First-principles data

crystal  space group  case  functional  remark  result
a-InGaZnO4 model prepared by cooling at 3 K/ps  -  O atom (neighbours Ga at 1.85 Å (which has 4 O), Ga at 1.88 Å (4 O), Ga at 1.89 Å (4 O)), pristine structure from quench run 5  DFT-r2SCAN  not checked against measurements; a learned potential made the glass  O 1s BE shift (initial state only) vs. mean O BE of the defect-free film 0.33 eV
pristine Mo(110)  -  ordered monolayer of the thiol C12H26S (R-SH → RS* + ½ H2, R = dodecyl), coverage 4.09 molecules nm⁻², 2 per surface cell  rev-vdW-DF2  -  n(gauche) for the tail bonds 0 per cell; ⟨N_bonds⟩ (molecule–surface) 3.5 per molecule; average length of the bonds between the molecule's sulfur and surface molybdenum 2.52 Å
4H-silicon carbide  -  P_{Si}-F_{C} associate, 4H polytype, charge 0, on the Si site with 4 C at 1.89 to 1.90 Å and the C site with 4 Si at 1.89 Å  DFT-r2SCAN  such values missed their lab check  initial-state shift in C 1s core-electron binding energy (ΔCEBE) from its perfect-crystal value, for a single atom 2.3 Å from the defect center 0.63 eV; initial-state shift in Si 2p core-electron binding energy (ΔCEBE) from its perfect-crystal value, for a single atom 2.3 Å from the defect center 0.38 eV; initial-state Si 2p core-level binding-energy shift relative to the perfect crystal (single atom 2.5 Å from the defect center, lower value of the 2 inequivalent sites at that distance) -0.35 eV; initial-state Si 2p core-level binding energy shift relative to the pristine crystal for an atom 2.5 Å from the defect center (higher value of 2 inequivalent site types at that distance) 0.69 eV; initial-state shift in C 1s core-electron binding energy (ΔCEBE) from its perfect-crystal value, for a single atom 2.5 Å from the defect center 0.58 eV; initial-state shift in C 1s core-electron binding energy (ΔCEBE) from its perfect-crystal value, for a single atom 2.8 Å from the defect center 0.50 eV
gas-phase ion-pair formation e⁻ + Ru(CO)3(CNMe) → Ru(CO)2(CNMe)⁻ + CO⁺ + e⁻  -  CNMe: methyl isocyanide  ωB97M-V//ωB97X-D3(BJ)  not checked against measurements  minimum energy thermochemically required for the reaction at 0 K 14.88 eV
the gas-phase reaction InH3(SMe2) → InH3 + Me2S  -  -  PBE0-D3(BJ)  -  d(In-S) to the leaving ligand in the reactant 2.721 Å; total Mayer-Wiberg bond order to the leaving ligand 0.45; relaxed force constant (1/compliance constant) of the scissile bond 50 N/m; net Bader charge on the leaving group in the reactant 0.12 e; unrelaxed electronic dissociation energy 82 kJ mol⁻¹
amorphous oxide with a metal composition of In:Ga:Zn = 1:3:2  -  Ga atom (neighbours O at 1.80, 1.85, 1.85 and 1.88 Å; nearest metal In at 3.03 Å; 2.51 Å from the defect) at interstitial H (charge 0; as H on metal; nearest metals Zn at 1.6 Å, Ga at 2.5 Å, Zn at 2.8 Å, Ga at 3.0 Å and In at 3.2 Å)  HSE06 on r2SCAN geometries  a learned potential made the glass; the structure isn't a minimum in HSE06; this form is never the stable one in HSE06  s-orbital spin population in the atom's PAW sphere -0.001 electrons; l = 1 projected spin population in the atom's PAW augmentation sphere -0.002 electrons; l = 2 spin population in the atom's PAW augmentation sphere 0.000 electrons
gaseous NbHBr4  -  -  ωB97X-D3(BJ)  -  μ 0.37 D
the reaction CH3C(O)CHCCH2* → CH3CCHCCH2* + O* on Si-terminated PtSi(011) (axes b < a < c)  -  -  optB88-vdW//rev-vdW-DF2  the same calculation in rev-vdW-DF2 missed its lab check  activation energy from the adsorbed reactant 1.33 eV; transition-state energy referenced to the vapor-phase reactant -2.00 eV
the gas-phase dissociative electron attachment e⁻ + Fe(CO)2(NO) → Fe(CO)2⁻ + NO  -  -  r2SCAN-D4//ωB97X-D3(BJ)  not checked against measurements; a ground state's spin is unsure  minimum energy thermochemically required for the reaction at 0 K 1.77 eV
C impurity in a Σ3 [1-10](112) symmetric tilt boundary of FCC Rh  -  GB solute coverage = 1.41 atoms nm⁻²  DFT-PBEsol  the same calculation in r2SCAN missed its lab check  segregation energy at the most stable site, relative to the most stable site in bulk Rh (negative = bound) -0.55 eV
scandium trialuminide  Pm-3m  Ti_{Al} center  DFT-PBEsol  it's magnetic in only some functionals  m_loc(Ti defect), sign relative to the total moment of the cell 0.56 μB
the aqueous cleavage of the Si-C bond of Si(NH2)3-CH2SiH3 (a cluster model of SiCN) by acid hydrolysis with H3O⁺  -  3 further explicit waters, etchant at 1 mol/L, associative path  ωB97M-V/SMD//B3LYP-D4  this method missed its lab check; probably overstates the barrier, as another protonated group would leave first  gas-phase electronic energy component of the Gibbs free energy of activation at 25 °C 235.3 kJ mol⁻¹; continuum solvation contribution to ΔG‡ at 25 °C -81.7 kJ mol⁻¹; vibrational zero-point term in the activation Gibbs energy at T = 25 °C -11.2 kJ mol⁻¹; thermal enthalpy contribution to the Gibbs free energy of activation at 25 °C -2.1 kJ mol⁻¹; entropic barrier −TΔS‡ at 25 °C 2.3 kJ mol⁻¹
palladium silicide  P-62m  unsupported 0.65-nm-thick nanosheet with (11-20) faces, made, 10 atomic planes, asymmetric terminations, upper surface ending in Pd and cut 0.44 Å above the next Pd plane, 300 K, current parallel to [1-100]  PBEsol + non-self-consistent spin-orbit coupling on rescaled r2SCAN geometries  not checked against measurements  ballistic Landauer conductance per unit width at μ − EF = -0.2 eV 4.00 G₀/nm; ballistic Landauer conductance per unit width at μ − EF = -0.1 eV 3.97 G₀/nm; ballistic Landauer conductance per unit width at μ − EF = +0.1 eV 3.01 G₀/nm; ballistic Landauer conductance per unit width at μ − EF = +0.2 eV 2.61 G₀/nm
amorphous Si3N4 with 4.3×10¹⁴ cm⁻² NH2 and 4.3×10¹⁴ cm⁻² NH  -  reaction N-H* + Ru(EtCp)2 → N-Ru(EtCp)* + EtCpH (Ru(EtCp)2 = bis(ethylcyclopentadienyl)ruthenium) at a full inhibitor layer of dichlorodimethylsilane (bound by SiMe2Cl2 + H* → SiC2H6Cl* + HCl; 2.6 per nm²), less one molecule per cell,, slab cell with a surface area of 1.16 nm²  ωB97M-V//r2SCAN+rVV10  not checked against measurements; its edge-sharing tetrahedra may be unusually reactive; one patch of a glass that a learned potential made; the slab has a lower form  transition-state energy referenced to the reactants at infinite separation 2.20 eV; Ea from the adsorbed state 3.28 eV; change in transition-state energy on inhibition, inhibited minus uninhibited, most favourable site on each surface 0.21 eV; reaction energy before product desorption, relative to the separated reactants 1.05 eV; reaction energy between isolated reactants and isolated products 1.99 eV
CaZrO3 with the perovskite structure  -  (001)-oriented film under +3% biaxial strain, space group Cc  r2SCAN+rVV10  not checked against measurements  O character of the VBM 0.96; proportion of the conduction band edge derived from zirconium states 0.69; proportion of the conduction band edge derived from calcium states 0.17; proportion of the conduction band edge derived from oxygen states 0.13
an O vacancy in amorphous In-Ga-Zn oxide (In:Ga:Zn = 3:2:1)  -  174-atom sample no. 7  HISS  a learned potential made the glass; not checked against measurements  EC − ε(+2/0) with each charge state at its lowest-energy site 0.10 eV